Computed values

According to HSE06 hybrid DFT, Cs₂CuVCl₆ (#164) has a calculated band gap of 1.72 eV. At the HSE06 hybrid DFT level, Na2BaS2 (P-3m1) shows a calculated band gap of 4.06 eV. At the HSE06 hybrid DFT level, elpasolite Cs2NaYBr6 (Fm-3m) shows a calculated band gap of 5.45 eV. According to HSE06 hybrid DFT, Ba4CoTa10O30 (Imm2) has a calculated band gap of 3.90 eV.